DFT results

[HSE06] monoclinic zirconium oxide, defect pair of Nb incorporated on the Zr sublattice and N incorporated on the O sublattice, charge -1, spin 1/2, on the O site with 4 Zr at a mean 2.21 Å, about C1 symmetry, nucleus: Zr with 7 O at 2.05 to 2.28 Å, 3.43 Å from the atom with the most spin (remark: hardly checked against measurements for such a metal; the isotropic part is numerically unsure by about 3 MHz; the isotropic part lacks core polarization): isotropic ⁹¹Zr hyperfine coupling a = -9.27 MHz
[r2SCAN on HSE06 geometries] HfZrO4 [Pc], N on O's site next to Ta on Hf's site, polar orthorhombic phase, Hf and Zr in alternate (001) planes, charge -1, spin 1/2, on the O site with 2 Hf and 2 Zr at a mean 2.19 Å, about C1 symmetry, nucleus: Zr with 7 O at 2.04 to 2.25 Å, 3.46 Å from the atom with the most spin (remark: hardly checked against measurements for such a metal; the isotropic part is numerically unsure by about 3 MHz; the isotropic part lacks core polarization; in a test radical the isotropic part was over 25% off the all-electron value): isotropic ⁹¹Zr hyperfine coupling a = -9.88 MHz